DFT results

copper(I) dicyanamide (CuC$_2$N$_3$) (Cmcm, No. 63) by DFT-LDA => electron effective mass 0.31 electron masses